Compound & Space group & System & Theory & Remark & Result \\
\hline
HfO$_2$ (hafnium oxide) & Pca2$_1$ & Y dopant on a Hf site, charge +1, spin 1, about C1 symmetry, nucleus: O with 3 Hf at 2.13 to 2.27 Å and 1 O at 2.33 Å, with the most spin & HSE06 & a lower, rearranged state exists; the defect's images may have set the spin's place; the electron may be partly the host's own & isotropic ¹⁷O hyperfine coupling a -27.4 MHz; axial ¹⁷O hyperfine coupling b (A∥ = a + 2b) -45.4 MHz; quadrupole coupling eQVzz/h of ¹⁷O -8.85 MHz; field-gradient asymmetry η 0.05; net spin on the atom (in its Voronoi cell) 0.581 electrons; net s spin on the atom (in its PAW sphere) 0.011 electrons \\
β-gallium oxide & C2/m & Te dopant on an O site, charge +1, spin 1/2, on the O site with 3 Ga at a mean 1.91 Å, about Cs symmetry, nucleus: O with 3 Ga at 1.87 to 1.97 Å, 2.74 Å from the atom with the most spin, mean of 2 alike & r2SCAN on HSE06 geometries & this charge is never the stable one; in a test radical the isotropic part was over 25% off the all-electron value & isotropic ¹⁷O hyperfine coupling a -54.6 MHz; axial ¹⁷O hyperfine coupling b (A∥ = a + 2b) -16.5 MHz \\
rutile titanium dioxide & - & Pt dopant on a Ti site, charge +2, spin 1, about C1 symmetry, nucleus: O with 3 Ti at 1.91 to 2.00 Å, 2.77 Å from the atom with the most spin, mean of 2 alike & r2SCAN on HSE06 geometries & in a test radical the isotropic part was over 25% off the all-electron value & isotropic ¹⁷O hyperfine coupling a -1.51 MHz; axial ¹⁷O hyperfine coupling b (A∥ = a + 2b) -1.67 MHz \\
rock-salt magnesium oxide & - & pair made of a Ga dopant on a Mg site and the Mg vacancy, charge +1, spin 1, about C2v symmetry, nucleus: O with 5 Mg at 2.02 to 2.06 Å, 3.06 Å from the atom with the most spin, mean of 2 alike & r2SCAN on HSE06 geometries & in a test radical the isotropic part was over 25% off the all-electron value & isotropic ¹⁷O hyperfine coupling a -6.12 MHz; axial ¹⁷O hyperfine coupling b (A∥ = a + 2b) -4.03 MHz \\
alpha-alumina & R$\bar{3}$c & pair made of a Mg dopant on an Al site and a Mg dopant on an Al site, charge 0, spin 1, about Ci symmetry, nucleus: O with 2 Al at 1.84 to 1.96 Å and 2 Mg at 2.01 to 2.25 Å, with the most spin, mean of 2 alike & HSE06 & - & isotropic ¹⁷O hyperfine coupling a -21.4 MHz; axial ¹⁷O hyperfine coupling b (A∥ = a + 2b) -56.1 MHz; quadrupole coupling eQVzz/h of ¹⁷O -13.0 MHz; field-gradient asymmetry η 0.08; net spin on the atom (in its Voronoi cell) 0.724 electrons; net s spin on the atom (in its PAW sphere) 0.011 electrons \\
HfSiO$_4$ (hafnium silicate) & I4$_1$/amd & Cu dopant on a Hf site, charge +1, spin 2, about C1 symmetry, nucleus: O with 1 Si at 1.62 Å, 1 Cu at 2.06 Å and 1 Hf at 2.17 Å, 2.06 Å from the atom with the most spin & r2SCAN on HSE06 geometries & a lower, rearranged state exists; in a test radical the isotropic part was over 25% off the all-electron value & isotropic ¹⁷O hyperfine coupling a -14.0 MHz; axial ¹⁷O hyperfine coupling b (A∥ = a + 2b) -7.60 MHz \\
monoclinic zirconia & P2$_1$/c & pair made of a Nb dopant on a Zr site and an Y dopant on a Zr site, charge +1, spin 1/2, about C1 symmetry, nucleus: O with 3 Zr at 2.07 to 2.19 Å, 2.68 Å from the atom with the most spin & r2SCAN on HSE06 geometries & in a test radical the isotropic part was over 25% off the all-electron value & isotropic ¹⁷O hyperfine coupling a -14.4 MHz; axial ¹⁷O hyperfine coupling b (A∥ = a + 2b) -14.2 MHz \\
c-indium oxide & - & pair made of a Zr dopant on an In site and the O self-interstitial, charge 0, spin 1/2, on the In site with 6 O at a mean 2.19 Å, about C1 symmetry, nucleus: O with 1 Zr at 2.08 Å, 1 O at 2.09 Å and 2 In at 2.09 to 2.19 Å, 2.09 Å from the atom with the most spin & r2SCAN on HSE06 geometries & this charge is never the stable one; in a test radical the isotropic part was over 25% off the all-electron value & isotropic ¹⁷O hyperfine coupling a -91.6 MHz; axial ¹⁷O hyperfine coupling b (A∥ = a + 2b) -64.7 MHz \\
antiferrodistortive strontium titanate & - & Re dopant on a Ti site, charge +2, spin 1/2, about C1 symmetry, nucleus: O with 1 Re at 1.84 Å, 1 Ti at 2.18 Å and 2 Sr at 2.75 Å, 1.84 Å from the atom with the most spin & DD-PBE0 on HSE06 geometries & some of the distortion may be the host's own & isotropic ¹⁷O hyperfine coupling a 1.55 MHz; axial ¹⁷O hyperfine coupling b (A∥ = a + 2b) -1.72 MHz; quadrupole coupling eQVzz/h of ¹⁷O -0.66 MHz; net spin on the atom (in its Voronoi cell) -0.015 electrons \\
sinoite (disilicon dinitride oxide) & - & Mn dopant on a Si site, charge 0, spin 3/2, about C1 symmetry, nucleus: O with 1 Si at 1.62 Å and 1 Mn at 1.77 Å, 1.77 Å from the atom with the most spin & PBEsol on HSE06 geometries & - & isotropic ¹⁷O hyperfine coupling a -3.21 MHz; axial ¹⁷O hyperfine coupling b (A∥ = a + 2b) -4.33 MHz; quadrupole coupling eQVzz/h of ¹⁷O -3.37 MHz; net spin on the atom (in its Voronoi cell) 0.106 electrons \\
zincite (zinc oxide) & - & Pt dopant on a Zn site, charge -1, spin 1/2, about Cs symmetry, nucleus: O with 3 Zn at 1.90 to 2.01 Å and 1 Pt at 2.04 Å, 2.04 Å from the atom with the most spin, mean of 2 alike & DD-PBE0 on HSE06 geometries & - & isotropic ¹⁷O hyperfine coupling a -6.86 MHz; axial ¹⁷O hyperfine coupling b (A∥ = a + 2b) -6.84 MHz; quadrupole coupling eQVzz/h of ¹⁷O -2.81 MHz; net spin on the atom (in its Voronoi cell) 0.034 electrons \\
zircon (ZrSiO$_4$) & - & P dopant on a Si site, charge 0, spin 1/2, about Cs symmetry, nucleus: O with 1 P at 1.55 Å and 2 Zr at 2.24 to 2.35 Å, 4.35 Å from the atom with the most spin, mean of 2 alike & DD-PBE0 on HSE06 geometries & this charge is never the stable one & isotropic ¹⁷O hyperfine coupling a -2.64 MHz; axial ¹⁷O hyperfine coupling b (A∥ = a + 2b) -0.19 MHz; quadrupole coupling eQVzz/h of ¹⁷O -5.55 MHz; net spin on the atom (in its Voronoi cell) 0.001 electrons \\
alpha-quartz silica & - & pair made of a C dopant on a Si site and a Zr dopant on a Si site, charge -1, spin 1/2, about C1 symmetry, nucleus: O with 2 Si at 1.60 Å, 2.72 Å from the atom with the most spin & r2SCAN on HSE06 geometries & a lower, rearranged state exists; in a test radical the isotropic part was over 25% off the all-electron value & isotropic ¹⁷O hyperfine coupling a -9.32 MHz; axial ¹⁷O hyperfine coupling b (A∥ = a + 2b) -2.66 MHz \\
hexagonal lanthanum oxide & - & Y dopant on a La site, charge -1, spin 1/2, about Cs symmetry, nucleus: O with 1 Y at 2.28 Å and 3 La at 2.30 to 2.35 Å, 4.57 Å from the atom with the most spin & DD-PBE0 on HSE06 geometries & the defect's images may have set the spin's place & isotropic ¹⁷O hyperfine coupling a -2.06 MHz; axial ¹⁷O hyperfine coupling b (A∥ = a + 2b) -3.50 MHz; quadrupole coupling eQVzz/h of ¹⁷O 0.89 MHz; net spin on the atom (in its Voronoi cell) 0.063 electrons \\
InGaZnO$_4$ (IGZO) & P2/m & pair made of a Li dopant on a Zn site and a Sn dopant on a Ga site, Ga and Zn ordered in rows, charge +1, spin 1/2, about C1 symmetry, nucleus: O with 2 Ga at 1.91 to 2.12 Å and 2 Zn at 1.97 to 2.01 Å, 2.69 Å from the atom with the most spin & DD-PBE0 on HSE06 geometries & - & isotropic ¹⁷O hyperfine coupling a -6.68 MHz; axial ¹⁷O hyperfine coupling b (A∥ = a + 2b) -7.30 MHz; quadrupole coupling eQVzz/h of ¹⁷O -2.09 MHz; net spin on the atom (in its Voronoi cell) 0.038 electrons \\
HfZrO$_4$ (HZO) & Pc & pair made of a N dopant on an O site and a Si dopant on a Hf site, polar orthorhombic phase, Hf and Zr in alternate (001) planes, charge +2, spin 1/2, on the O site with 2 Hf and 2 Zr at a mean 2.19 Å, about C1 symmetry, nucleus: O with 1 N at 1.36 Å, 1 Zr at 2.15 Å and 1 Hf at 2.24 Å, 1.36 Å from the atom with the most spin & PBEsol on HSE06 geometries & - & isotropic ¹⁷O hyperfine coupling a -10.4 MHz; axial ¹⁷O hyperfine coupling b (A∥ = a + 2b) -37.0 MHz; quadrupole coupling eQVzz/h of ¹⁷O -10.6 MHz; net spin on the atom (in its Voronoi cell) 0.218 electrons \\